Simulation summary

BiSbTa2Se8, freestanding sheet
functional: r²SCAN
E_vac − EF: 5.64 eV